{"formula": "gas-phase electron-impact dissociative ionization OsOF3 + e⁻ → O⁺ + OsF3 + 2e⁻", "xc": "PBE0-D3(BJ)//ωB97X-D3(BJ)", "remark": "not checked against measurements", "thermochemical reaction threshold ΔE(0 K) [eV]": 19.07}
{"formula": "dissociative electron attachment to gas-phase CFClI yielding CFCl⁻ + I", "xc": "r²SCAN-D4//ωB97X-D3(BJ)", "remark": "not checked against measurements", "thermochemical reaction threshold ΔE(0 K) [eV]": 0.28}
{"formula": "gas-phase dissociative electron attachment e⁻ + Zr(NMe2)(OH)2 → Zr(NMe2)(OH) + OH⁻", "xc": "CCSD(T)//ωB97X-D3(BJ)", "remark": "not checked against measurements; a ground state's spin is unsure", "thermochemical reaction threshold ΔE(0 K) [eV]": 3.98}
{"formula": "gas-phase ion-pair formation e⁻ + SnCp(OH) → Sn(OH)⁺ + Cp⁻ + e⁻", "xc": "r²SCAN-D4//ωB97X-D3(BJ)", "remark": "not checked against measurements", "thermochemical reaction threshold ΔE(0 K) [eV]": 7.71}
{"formula": "the gas-phase dissociative ionization e⁻ + Hf(OiPr) → Hf⁺ + OiPr + 2 e⁻", "xc": "PBE0-D3(BJ)//ωB97X-D3(BJ)", "remark": "not checked against measurements; an atom's spin-orbit lowering may be too small", "thermochemical reaction threshold ΔE(0 K) [eV]": 11.76}
{"formula": "electron-induced dipolar dissociation of gaseous Pt(PF3)4 into Pt(PF3)3⁺ and PF3⁻", "xc": "PBE0-D3(BJ)//ωB97X-D3(BJ)", "remark": "not checked against measurements", "thermochemical reaction threshold ΔE(0 K) [eV]": 9.90}
{"formula": "gas-phase electron–C4H2 collision process yielding the CHCCC⁺ fragment ion, a neutral H atom and 2 free electrons", "case": "parent molecule: butadiyne", "xc": "B2GP-PLYP-D3(BJ)//ωB97X-D3(BJ)", "remark": "this method's mean absolute error is over its lab check's limit; spin-contaminated", "thermochemical reaction threshold ΔE(0 K) [eV]": 15.80}
{"formula": "dissociative electron attachment to gas-phase RuH4 yielding RuH3⁻ + H", "xc": "ωB97M-V//ωB97X-D3(BJ)", "remark": "not checked against measurements; a ground state's spin is unsure", "thermochemical reaction threshold ΔE(0 K) [eV]": 1.82}
{"formula": "ion-pair production in the gas phase (e + RuOCl2 → RuCl2⁺ + O⁻ + e)", "xc": "CCSD(T)//ωB97X-D3(BJ)", "remark": "not checked against measurements; some of this molecule's thresholds have a large triples correction; a ground state's spin is unsure; spin-contaminated", "thermochemical reaction threshold ΔE(0 K) [eV]": 12.76}
{"formula": "gas-phase reaction e + RuCl(NH2) → NH2⁺ + RuCl + 2e", "xc": "r²SCAN-D4//ωB97X-D3(BJ)", "remark": "not checked against measurements", "thermochemical reaction threshold ΔE(0 K) [eV]": 14.27}
{"formula": "dissociative electron attachment to gas-phase RhClBr2 yielding RhClBr⁻ + Br", "xc": "ωB97M-V//ωB97X-D3(BJ)", "remark": "not checked against measurements; a ground state's spin is unsure", "thermochemical reaction threshold ΔE(0 K) [eV]": -1.97}
{"formula": "gas-phase ion-pair formation e⁻ + MoCpF → MoCp⁺ + F⁻ + e⁻", "xc": "r²SCAN-D4//ωB97X-D3(BJ)", "remark": "not checked against measurements", "thermochemical reaction threshold ΔE(0 K) [eV]": 9.12}
{"formula": "gas-phase dissociative electron attachment e⁻ + BMeCl2 → BCl2⁻ + CH3", "xc": "PBE0-D3(BJ)//ωB97X-D3(BJ)", "remark": "not checked against measurements", "thermochemical reaction threshold ΔE(0 K) [eV]": 3.25}
{"formula": "the gas-phase dissociative electron attachment e⁻ + SiFCl2I → SiFCl2⁻ + I", "xc": "B2GP-PLYP-D3(BJ)//ωB97X-D3(BJ)", "remark": "not checked against measurements", "thermochemical reaction threshold ΔE(0 K) [eV]": 0.45}
{"formula": "the gas-phase dissociative ionization e⁻ + EtCOOH → CH3CH2CO⁺ + OH + 2 e⁻", "case": "parent molecule: propionic acid", "xc": "PBE0-D3(BJ)//ωB97X-D3(BJ)", "thermochemical reaction threshold ΔE(0 K) [eV]": 11.45}
{"formula": "gas-phase dissociative electron attachment e⁻ + W(CO)5(NCMe) → W(CO)4(NCMe)⁻ + CO", "case": "NCMe: acetonitrile", "xc": "ωB97M-V//ωB97X-D3(BJ)", "remark": "not checked against measurements", "thermochemical reaction threshold ΔE(0 K) [eV]": 0.61}
{"formula": "reaction HfCl(NH2)(g) + e⁻ → HfCl⁺(g) + NH2(g) + 2e⁻", "xc": "B2GP-PLYP-D3(BJ)//ωB97X-D3(BJ)", "remark": "not checked against measurements; the spin-orbit correction may lower a closed shell slightly too much", "thermochemical reaction threshold ΔE(0 K) [eV]": 11.57}
{"formula": "gas-phase dissociative ionization e⁻ + SiMe3(SH) → SiMe3⁺ + SH + 2 e⁻", "xc": "r²SCAN-D4//ωB97X-D3(BJ)", "remark": "not checked against measurements", "thermochemical reaction threshold ΔE(0 K) [eV]": 10.17}
{"formula": "gas-phase dissociative electron attachment e⁻ + InCl2(NMe2) → InCl2⁻ + NMe2", "xc": "r²SCAN-D4//ωB97X-D3(BJ)", "remark": "not checked against measurements", "thermochemical reaction threshold ΔE(0 K) [eV]": -1.12}
{"formula": "gas-phase dissociative ionization e⁻ + Hf(NH2)2(NMe2)2 → Hf(NH2)(NMe2)2⁺ + NH2 + 2 e⁻", "xc": "r²SCAN-D4//ωB97X-D3(BJ)", "remark": "not checked against measurements", "thermochemical reaction threshold ΔE(0 K) [eV]": 9.83}
{"formula": "gas-phase dissociative ionization e⁻ + ReO(NMe2) → ReO⁺ + NMe2 + 2 e⁻", "xc": "PBE0-D3(BJ)//ωB97X-D3(BJ)", "remark": "not checked against measurements; a ground state's spin is unsure", "thermochemical reaction threshold ΔE(0 K) [eV]": 12.28}
{"formula": "ion-pair production in the gas phase (e + PbF4 → PbF3⁺ + F⁻ + e)", "xc": "B2GP-PLYP-D3(BJ)//ωB97X-D3(BJ)", "remark": "not checked against measurements", "thermochemical reaction threshold ΔE(0 K) [eV]": 10.53}
{"formula": "gas-phase ion-pair formation e⁻ + GaCl2(SMe) → GaCl(SMe)⁺ + Cl⁻ + e⁻", "xc": "ωB97M-V//ωB97X-D3(BJ)", "remark": "not checked against measurements", "thermochemical reaction threshold ΔE(0 K) [eV]": 8.01}
{"formula": "gas-phase dissociative electron attachment e⁻ + SnCl2(OMe) → SnCl(OMe)⁻ + Cl", "xc": "ωB97M-V//ωB97X-D3(BJ)", "remark": "not checked against measurements", "thermochemical reaction threshold ΔE(0 K) [eV]": 0.71}